Simulation summary

When Be4Au3Pd (space group Im-3m) is calculated with r2SCAN with the coupling to phonons, the electronic specific heat coefficient γ calculated with r2SCAN is 8.06 mJ/(mol K²).

We ran HSE06 on CrFeO3 (space group Pna2_1) and found that its MFP below which phonons contribute 50% of κ_lat at 300 K (HSE06, BTE) is 56.4 nm and its relative contribution of four-phonon processes to the scattering of heat-carrying modes at 300 K, from the Boltzmann transport equation with HSE06 is 4.4 %.

When IrCo4Fe (space group P4/mmm) is calculated with r2SCAN, the total magnetic moment per atom is 1.95 μ_B/atom.

We ran DD-RSH-CAM with spin-orbit coupling on ordered GaTe0.5Se0.5 (space group R3m) and found that its calculated bandgap difference (lowest direct − fundamental, DD-RSH-CAM) is 0.00 eV.

We ran r2SCAN+rVV10 on TiHgK2O4 (space group Pnma) (temperature: 300) and found that its phonon thermal conductivity along the c axis at 300 K from r2SCAN Boltzmann transport calculations is 0.75 W/(m·K).

When Ca2Na (space group P-3m1) is calculated with r2SCAN, from the Fermi surface, the average unscreened plasma frequency is 3.29 eV.

When InSbS (space group C2/m) is calculated with r2SCAN+rVV10, the V/N is 29.5 Å³/atom.

We ran HSE06 on RaTl4Se7 (space group Pmn2_1) and found that its calculated E_gap is 0.94 eV.

We ran r2SCAN+D4 on GaBCH3F3 (space group P-3m1) and found that its heat of formation is -1.35 eV atom⁻¹.

When Be10O7N2 (space group R3m) (temperature: 300, grain: 20) is calculated with PBEsol, the κ_L in the highest-conductivity direction (BTE, PBEsol, 300 K) is 132.73 W/(m·K), the average lattice thermal conductivity of the isotopically pure crystal at 300 K (BTE, PBEsol) is 108.15 W/(m·K), the four-phonon scattering fraction for heat-carrying phonons at 300 K (BTE, PBEsol) is 3.8 %, the phonon mean free path at 50% cumulative lattice thermal conductivity at 300 K (BTE, PBEsol) is 54.5 nm, the κ_L along a at 300 K (PBEsol, phonon BTE) is 132.73 W/(m·K) and the κ_ph,b (300 K, PBEsol BTE) is 132.73 W/(m·K).

When Tc2SrGe2 (space group Imma) is calculated with r2SCAN, the V/N is 19.8 Å³/atom.

We ran PBEsol on TaHfCAs (space group P-6m2) and found that its V/N is 14.6 Å³/atom.

We ran Meep, on r2SCAN+D4 on MoW2B3 (space group Cmcm) and found that its ER of the wire-grid polarizer (WGP) at 248 nm is 40.8 dB and its transmittance of the wire-grid polariser at a wavelength of 248 nm is 40 %.

We ran r2SCAN on SnSi4 (space group Cmcm) and found that its total magnetic moment per atom is 0.00 μ_B/atom.

When AlCsSi16 (space group Fd-3m) is calculated with r2SCAN, the total magnetic moment per atom is 0.00 μ_B/atom.

When SrCa4Ir (space group C2/c) is calculated with r2SCAN, the total magnetic moment per atom is 0.00 μ_B/atom.